{"formula": "NaLiCoCl4", "sg": "C2", "xc": "r²SCAN+U+rVV10", "VBM offset between the two spin channels [eV]": 0.05, "opposite-spin CBM relative to the overall CBM [eV]": 1.73}
{"formula": "CsGaCrF6", "sg": "Imma", "xc": "r²SCAN+U", "VBM offset between the two spin channels [eV]": 5.21, "opposite-spin CBM relative to the overall CBM [eV]": 0.59}
{"formula": "RbVBr5", "sg": "Imm2", "xc": "r²SCAN+U+rVV10", "VBM offset between the two spin channels [eV]": 0.12, "opposite-spin CBM relative to the overall CBM [eV]": 0.85}
{"formula": "KMo3O6(PO4)2", "sg": "P21/m", "xc": "r²SCAN+U", "VBM offset between the two spin channels [eV]": 1.14, "opposite-spin CBM relative to the overall CBM [eV]": 0.08}
{"formula": "C14H24Cl12MnN8Nb6", "sg": "Fm-3m", "xc": "r²SCAN+rVV10", "VBM offset between the two spin channels [eV]": 0.34, "opposite-spin CBM relative to the overall CBM [eV]": 0.01}
{"formula": "NiTi2(PO4)3", "sg": "R-3c", "xc": "r²SCAN+U", "VBM offset between the two spin channels [eV]": 2.77, "opposite-spin CBM relative to the overall CBM [eV]": 0.67}
{"formula": "CeAmZr2O7", "sg": "Imma", "xc": "r²SCAN+U", "VBM offset between the two spin channels [eV]": 2.68, "opposite-spin CBM relative to the overall CBM [eV]": 1.33}
{"formula": "Cs3PaCl7", "sg": "Cm", "xc": "r²SCAN+rVV10", "VBM offset between the two spin channels [eV]": 2.23, "opposite-spin CBM relative to the overall CBM [eV]": 0.46}
{"formula": "C12H12Cu3N8", "sg": "P-1", "xc": "r²SCAN+rVV10", "VBM offset between the two spin channels [eV]": 0.07, "opposite-spin CBM relative to the overall CBM [eV]": 2.02}
{"formula": "EuY2F8", "sg": "Cm", "xc": "r2SCAN meta-GGA", "VBM offset between the two spin channels [eV]": 6.31, "opposite-spin CBM relative to the overall CBM [eV]": 0.10}
{"formula": "Ag4NiTeO6", "sg": "P-1", "xc": "r²SCAN+U", "VBM offset between the two spin channels [eV]": 0.12, "opposite-spin CBM relative to the overall CBM [eV]": 0.04}
{"formula": "AmZr7O16", "sg": "P1", "xc": "r2SCAN meta-GGA", "VBM offset between the two spin channels [eV]": 0.67, "opposite-spin CBM relative to the overall CBM [eV]": 1.80}
{"formula": "Cs3Eu(AsO4)2", "sg": "P21/m", "xc": "r2SCAN meta-GGA", "VBM offset between the two spin channels [eV]": 0.26, "opposite-spin CBM relative to the overall CBM [eV]": 3.84}
{"formula": "Sr7CaIr2O12", "sg": "R32", "xc": "r2SCAN meta-GGA", "VBM offset between the two spin channels [eV]": 0.18, "opposite-spin CBM relative to the overall CBM [eV]": 2.68}
{"formula": "Ba2V3F12", "sg": "P-1", "xc": "r²SCAN+U", "VBM offset between the two spin channels [eV]": 4.61, "opposite-spin CBM relative to the overall CBM [eV]": 1.54}
{"formula": "RbPuGeTe3", "sg": "P21/m", "xc": "r²SCAN+rVV10", "VBM offset between the two spin channels [eV]": 0.40, "opposite-spin CBM relative to the overall CBM [eV]": 0.01}